Simulation summary

* interstitial H2O (molecular or as 2 OH) in a-In-Ga-Zn-O with In:Ga:Zn = 5:1:6, at a site beside a void where it rests at charge 0 as two hydroxyls, with O bonded to In at 2.16 Å, In at 2.23 Å, Zn at 2.42 Å, and O bonded to In at 2.17 Å, Zn at 2.19 Å, In at 2.25 Å: HISS (remark: a learned potential made the glass; not checked against measurements, and a related check on crystals missed; one site in one model; includes a lasting rearrangement of the glass) energy of two hydroxyls relative to the intact molecule -0.90 eV